DFT results

- Li3FeN2 (P21/m): r²SCAN net magnetization 0.00 Bohr magnetons per atom
- Cs2NSe6 (P-1): r²SCAN net magnetization 0.00 Bohr magnetons per atom
- CsRu(PO4)2 (P-3): r²SCAN net magnetization 0.00 Bohr magnetons per atom
- Zr2Fe12Si5 (C2): r²SCAN net magnetization 1.36 Bohr magnetons per atom
- RbOH·H2O (Cmc2_1): PBE net magnetization 0.00 Bohr magnetons per atom
- LiOH (Cc): r2SCAN+rVV10 net magnetization 0.00 Bohr magnetons per atom
- Hg2AuTe2F (P-1): r2SCAN+D4 net magnetization 0.00 Bohr magnetons per atom
- Rb2MgPb4 (Cmc2_1): PBE net magnetization 0.00 Bohr magnetons per atom
- Sr3Os2Tc2O12 (C2): r²SCAN net magnetization 0.00 Bohr magnetons per atom
- NaRuO3 (Im-3): r²SCAN net magnetization 0.00 Bohr magnetons per atom
- RuSeS (P2_13): r2SCAN+rVV10 net magnetization 0.00 Bohr magnetons per atom
- V2O5 (C222_1): r²SCAN net magnetization 0.00 Bohr magnetons per atom